## AlIn$_2$AsSb$_2$ (#119), under biaxial strain of +3% in the (001) plane
r²SCAN results
strain perpendicular to the (001) plane: -3.149 %

## Al$_3$Rh$_2$Mn (#123), under biaxial strain of -0.75% in the (001) plane
r²SCAN results
strain perpendicular to the (001) plane: 0.803 %

## PdFe (#141), under biaxial strain of +1% in the (001) plane
r²SCAN results
strain perpendicular to the (001) plane: -1.307 %

## SnZnP$_2$ (#115), under biaxial strain of -0.8% in the (001) plane
r²SCAN results
strain perpendicular to the (001) plane: 0.777 %

## MnCu$_2$SiSe$_4$ (#121), under biaxial strain of +0.8% in the (001) plane
HSE results
strain perpendicular to the (001) plane: -1.032 %

## AlGaN$_2$ (#115), under biaxial strain of +1.6% in the (001) plane
r²SCAN results
strain perpendicular to the (001) plane: -1.809 %

## CrV$_7$ (#139), under biaxial strain of -1.5% in the (001) plane
r²SCAN results
strain perpendicular to the (001) plane: 1.568 %

## InRhIrTi (#119), under biaxial strain of -1% in the (001) plane
r²SCAN results
strain perpendicular to the (001) plane: 1.101 %

## Sc$_3$Cu$_3$SiSe$_8$ (#81), under biaxial strain of -2.4% in the (001) plane
HSE results
strain perpendicular to the (001) plane: 3.430 %

## In$_3$BN$_2$P$_2$ (#115), under biaxial strain of +0.75% in the (001) plane
r²SCAN results
strain perpendicular to the (001) plane: -0.728 %

## PdRuTi$_4$ (#123), under biaxial strain of -1% in the (001) plane
r²SCAN results
strain perpendicular to the (001) plane: 1.086 %

## CuSrBaO$_2$Se (#139), under biaxial strain of +1% in the (001) plane
r²SCAN results
strain perpendicular to the (001) plane: -0.519 %